Relaxed structures from a DFT study of interstitial F at the (112)[1-10] symmetric tilt grain boundary in C11b WSi2

They can include metastable forms and reference structures, such as a clean host or a free molecule. Learned potentials proposed many of the starting structures, and made any amorphous part.

A slab (1 F, 112 Si and 56 W atoms), relaxed in r2SCAN with the first 20 atoms held:
169
Lattice="9.0838 0 0 4.5419 9.0292 0 0 0 40.47" pbc="T T F"
Si 5.676 2.762 17.906
Si 10.218 2.762 17.906
Si 5.676 7.276 17.906
Si 10.218 7.276 17.906
Si 3.405 4.038 18.129
Si 7.947 4.038 18.129
Si 7.947 8.552 18.129
Si 12.489 8.552 18.129
W 1.134 0.542 19.252
W 5.676 0.542 19.252
W 5.676 5.057 19.252
W 10.218 5.057 19.252
Si 3.405 4.036 20.371
Si 7.947 4.036 20.371
Si 7.947 8.551 20.371
Si 12.489 8.551 20.371
Si 5.676 2.761 20.596
Si 10.218 2.761 20.596
Si 5.676 7.275 20.596
Si 10.218 7.275 20.596
Si 3.405 2.214 6.501
Si 7.947 2.214 6.501
Si 3.405 6.728 6.501
Si 7.947 6.728 6.501
W 5.676 2.813 7.374
W 10.218 2.813 7.374
W 5.676 7.328 7.374
W 10.218 7.328 7.374
Si 3.405 4.011 7.985
Si 7.947 4.011 7.985
Si 7.947 8.525 7.985
Si 12.489 8.525 7.985
Si 1.134 0.601 8.485
Si 5.676 0.601 8.484
Si 5.676 5.116 8.485
Si 10.218 5.116 8.485
W 3.405 1.74 9.261
W 7.947 1.74 9.261
W 3.405 6.255 9.261
W 7.947 6.255 9.261
Si 5.676 2.853 9.885
Si 10.218 2.853 9.885
Si 5.676 7.368 9.885
Si 10.218 7.368 9.885
Si 3.405 3.996 10.536
Si 7.947 3.996 10.536
Si 7.947 8.511 10.536
Si 12.489 8.511 10.536
W 1.134 0.605 11.209
W 5.676 0.605 11.209
W 5.676 5.12 11.209
W 10.218 5.12 11.209
Si 3.405 1.729 11.84
Si 7.947 1.729 11.84
Si 3.405 6.243 11.84
Si 7.947 6.243 11.84
Si 5.676 2.862 12.527
Si 10.218 2.862 12.527
Si 5.676 7.377 12.528
Si 10.218 7.377 12.528
W 3.405 3.992 13.15
W 7.947 3.992 13.15
W 7.947 8.507 13.15
W 12.489 8.507 13.15
Si 1.134 0.593 13.814
Si 5.676 0.593 13.814
Si 5.676 5.108 13.814
Si 10.218 5.108 13.814
Si 3.405 1.728 14.491
Si 7.947 1.728 14.491
Si 3.405 6.243 14.491
Si 7.947 6.243 14.491
W 5.676 2.853 15.15
W 10.218 2.853 15.15
W 5.676 7.368 15.15
W 10.218 7.368 15.15
Si 3.405 3.989 15.692
Si 7.947 3.989 15.692
Si 7.947 8.504 15.692
Si 12.489 8.504 15.692
Si 1.134 0.586 16.48
Si 5.676 0.586 16.48
Si 5.676 5.101 16.48
Si 10.218 5.101 16.48
W 3.405 1.722 17.039
W 7.947 1.722 17.039
W 3.405 6.237 17.039
W 7.947 6.237 17.039
W 3.406 1.722 21.464
W 7.948 1.722 21.464
W 3.406 6.236 21.463
W 7.948 6.236 21.463
Si 1.136 0.584 22.019
Si 5.677 0.584 22.018
Si 5.677 5.099 22.019
Si 10.219 5.099 22.019
Si 3.407 3.986 22.808
Si 7.949 3.987 22.808
Si 7.949 8.501 22.809
Si 12.491 8.5 22.808
W 5.678 2.85 23.352
W 10.22 2.851 23.352
W 5.678 7.365 23.352
W 10.22 7.365 23.351
Si 3.407 1.728 24.012
Si 7.95 1.728 24.009
Si 3.408 6.242 24.011
Si 7.949 6.243 24.011
Si 1.137 0.59 24.685
Si 5.678 0.59 24.683
Si 5.679 5.105 24.685
Si 10.221 5.106 24.686
W 3.408 3.99 25.354
W 7.95 3.991 25.351
W 7.949 8.504 25.355
W 12.492 8.503 25.353
Si 5.679 2.867 25.977
Si 10.222 2.867 25.977
Si 5.68 7.381 25.979
Si 10.221 7.38 25.974
Si 7.949 1.728 26.649
Si 3.409 1.728 26.662
Si 3.41 6.242 26.664
Si 7.949 6.246 26.666
W 1.138 0.609 27.293
W 5.68 0.609 27.289
W 5.681 5.121 27.291
W 10.221 5.122 27.294
Si 3.411 4 27.961
Si 7.952 4.003 27.955
Si 7.949 8.514 27.964
Si 12.494 8.511 27.954
Si 5.68 2.863 28.619
Si 10.225 2.86 28.613
Si 5.678 7.376 28.642
Si 10.222 7.367 28.614
W 7.951 1.741 29.236
W 3.414 1.743 29.264
W 3.411 6.244 29.253
W 7.95 6.251 29.258
Si 1.147 0.621 29.941
Si 5.671 0.61 29.923
Si 5.68 5.136 29.931
Si 10.227 5.14 29.96
Si 3.409 3.996 30.598
Si 7.961 4.002 30.576
Si 7.956 8.504 30.585
Si 12.49 8.5 30.562
W 5.686 2.864 31.208
W 10.223 2.865 31.205
W 5.686 7.407 31.194
W 10.229 7.387 31.179
Si 7.914 1.723 31.838
Si 3.425 1.72 31.999
Si 3.429 6.259 32.006
Si 7.969 6.286 32.026
Si 1.148 0.591 32.54
Si 5.66 0.568 32.532
Si 5.725 5.155 32.495
Si 10.213 5.142 32.635
W 7.97 3.907 33.071
W 3.43 3.961 33.091
W 12.452 8.54 33.074
W 7.996 8.463 33.204
Si 10.349 2.983 33.835
Si 10.297 7.494 33.804
Si 5.675 3.276 33.896
Si 8.452 1.617 34.241
F 7.328 8.529 34.965

A slab (112 Si and 56 W atoms), relaxed in r2SCAN with the first 20 atoms held:
168
Lattice="9.0838 0 0 4.5419 9.0292 0 0 0 40.47" pbc="T T F"
Si 5.676 2.762 17.906
Si 10.218 2.762 17.906
Si 5.676 7.276 17.906
Si 10.218 7.276 17.906
Si 3.405 4.038 18.129
Si 7.947 4.038 18.129
Si 7.947 8.552 18.129
Si 12.489 8.552 18.129
W 1.134 0.542 19.252
W 5.676 0.542 19.252
W 5.676 5.057 19.252
W 10.218 5.057 19.252
Si 3.405 4.036 20.371
Si 7.947 4.036 20.371
Si 7.947 8.551 20.371
Si 12.489 8.551 20.371
Si 5.676 2.761 20.596
Si 10.218 2.761 20.596
Si 5.676 7.275 20.596
Si 10.218 7.275 20.596
Si 3.405 2.213 6.5
Si 7.947 2.213 6.5
Si 3.405 6.728 6.5
Si 7.947 6.728 6.5
W 5.676 2.813 7.373
W 10.218 2.813 7.373
W 5.676 7.328 7.373
W 10.217 7.328 7.373
Si 3.405 4.011 7.984
Si 7.947 4.011 7.984
Si 7.947 8.525 7.984
Si 12.489 8.525 7.984
Si 1.134 0.601 8.484
Si 5.676 0.601 8.484
Si 5.676 5.115 8.484
Si 10.218 5.115 8.484
W 3.405 1.74 9.261
W 7.947 1.74 9.261
W 3.405 6.255 9.261
W 7.947 6.255 9.261
Si 5.676 2.853 9.884
Si 10.218 2.853 9.884
Si 5.676 7.367 9.884
Si 10.218 7.367 9.884
Si 3.405 3.996 10.536
Si 7.947 3.996 10.536
Si 7.947 8.511 10.536
Si 12.489 8.511 10.536
W 1.134 0.605 11.209
W 5.676 0.605 11.209
W 5.676 5.119 11.209
W 10.218 5.119 11.209
Si 3.405 1.729 11.84
Si 7.947 1.729 11.84
Si 3.405 6.243 11.84
Si 7.947 6.243 11.84
Si 5.676 2.862 12.527
Si 10.218 2.862 12.527
Si 5.676 7.376 12.527
Si 10.218 7.376 12.527
W 3.405 3.992 13.15
W 7.947 3.992 13.15
W 7.947 8.507 13.15
W 12.489 8.507 13.15
Si 1.134 0.593 13.813
Si 5.676 0.593 13.813
Si 5.676 5.108 13.813
Si 10.218 5.108 13.813
Si 3.405 1.728 14.491
Si 7.947 1.728 14.491
Si 3.405 6.243 14.491
Si 7.947 6.243 14.491
W 5.676 2.853 15.15
W 10.218 2.853 15.15
W 5.676 7.368 15.15
W 10.218 7.368 15.15
Si 3.405 3.989 15.691
Si 7.947 3.989 15.691
Si 7.947 8.503 15.691
Si 12.489 8.503 15.691
Si 1.134 0.586 16.48
Si 5.676 0.586 16.48
Si 5.676 5.101 16.48
Si 10.218 5.101 16.48
W 3.405 1.722 17.039
W 7.947 1.722 17.039
W 3.405 6.237 17.039
W 7.947 6.237 17.039
W 3.404 1.722 21.464
W 7.946 1.722 21.464
W 3.405 6.236 21.464
W 7.946 6.236 21.464
Si 1.134 0.584 22.019
Si 5.675 0.584 22.018
Si 5.675 5.099 22.019
Si 10.217 5.099 22.019
Si 3.404 3.987 22.809
Si 7.946 3.987 22.808
Si 7.946 8.501 22.809
Si 12.488 8.501 22.808
W 5.674 2.851 23.352
W 10.217 2.851 23.352
W 5.675 7.366 23.352
W 10.217 7.365 23.352
Si 3.404 1.729 24.012
Si 7.946 1.729 24.009
Si 3.404 6.243 24.011
Si 7.945 6.244 24.011
Si 1.133 0.591 24.686
Si 5.674 0.591 24.682
Si 5.675 5.107 24.684
Si 10.216 5.107 24.686
W 3.403 3.991 25.355
W 7.945 3.991 25.351
W 7.945 8.505 25.355
W 12.487 8.504 25.353
Si 5.674 2.869 25.976
Si 10.217 2.869 25.976
Si 5.674 7.382 25.978
Si 10.216 7.382 25.975
Si 7.944 1.729 26.649
Si 3.404 1.731 26.661
Si 3.405 6.245 26.664
Si 7.944 6.246 26.664
W 1.133 0.611 27.294
W 5.674 0.61 27.292
W 5.676 5.124 27.292
W 10.214 5.126 27.295
Si 3.404 4.004 27.959
Si 7.946 4.004 27.954
Si 7.942 8.516 27.957
Si 12.49 8.514 27.956
Si 5.673 2.866 28.617
Si 10.218 2.862 28.614
Si 5.674 7.379 28.64
Si 10.219 7.37 28.619
W 7.944 1.742 29.238
W 3.405 1.743 29.26
W 3.403 6.249 29.255
W 7.947 6.257 29.264
Si 5.668 0.609 29.913
Si 5.671 5.14 29.927
Si 10.221 5.141 29.949
Si 1.132 0.625 29.954
Si 3.405 4.001 30.595
Si 7.953 4.005 30.576
Si 7.945 8.506 30.577
Si 12.484 8.501 30.571
W 5.685 2.875 31.203
W 10.213 2.873 31.201
W 5.661 7.401 31.198
W 10.225 7.388 31.204
Si 7.918 1.73 31.836
Si 3.4 1.746 31.969
Si 3.418 6.263 32.009
Si 7.949 6.27 32.005
Si 5.66 0.62 32.487
Si 5.719 5.158 32.493
Si 1.172 0.582 32.595
Si 10.218 5.125 32.57
W 7.974 3.913 33.075
W 3.431 3.959 33.091
W 8 8.495 33.058
W 12.429 8.545 33.095
Si 10.34 3.013 33.83
Si 5.681 3.304 33.915
Si 10.222 7.714 33.881
Si 8.46 1.617 34.232
